DFT results

At the DFT (PBEsol) level, Pb on the In site (Pb_In) in InVO4-V (on 1 of 4 sublattice sites) shows a ΔE_sub of 1.87 eV.

According to rSCAN, Sn on the B site (SnB) in cubic BN (on 1 of 27 sublattice sites) (remark: doubtful: it includes the strain energy of another functional's geometry) has a ΔE_sub of 13.68 eV.

According to r2SCAN+SOC, Sb on the Sc site (SbSc) in AlB2-type ScB2 (P6/mmm) (on 1 of 8 sublattice sites) has a ΔE_sub of 5.72 eV.

According to HSE06 hybrid DFT, W on the Mo site (WMo) in B4 Mo2 Zr1 (C2/m) (on 1 of 10 sublattice sites) has a ΔE_sub of 0.19 eV.

At the HSE06 hybrid DFT level, Cd on the Ga site (CdGa) (site 1 of 2) in Ga2 Ge3 N8 Zn3 (Cmm2) (on 1 of 4 sublattice sites) (remark: doubtful: it includes the strain energy of another functional's geometry) shows a ΔE_sub of 3.52 eV.

According to PET-OMat-S (machine-learned potential), Sn on the Si site (SnSi) in Ca2 Pt6 Si3 (P31m) (on 1 of 9 sublattice sites) has a ΔE_sub of 1.05 eV.

According to DFT (PBEsol), W on the Ge site (WGe) in Ge2 In2 O7 (Fd-3m) (on 1 of 8 sublattice sites) (remark: doubtful) has a ΔE_sub of 0.35 eV.

At the MS1 level, Pb on the vanadium site (Pb_V) in A15 V3Co (on 1 of 24 sublattice sites) (remark: doubtful: it includes the strain energy of another functional's geometry) shows a ΔE_sub of 2.31 eV.